First-principles data

According to DFT-r2SCAN, Ca6SSe3Te2 (C2/m) (remark: without LO-TO splitting) has a highest Γ-point phonon frequency of 254 cm^-1.